Calculated properties

compound & method & Ti–O internuclear separation for the new bond in the first-listed product [Å] & Ti–O Mayer bond order in the first product (new bond) & net atomic charge of Ti in the first product by Hirshfeld partitioning [e] & newly formed H–F bond distance in product 2 [Å] & H–F Mayer bond order in the second product (new bond) \\
\hline
protonolysis reaction Ti(OH)$_3$F(g) + H$_2$O(g) → Ti(OH)$_4$(g) + HF(g) & ωB97X-D3(BJ) & 1.80 & 1.05 & 0.70 & 0.93 & 0.97 \\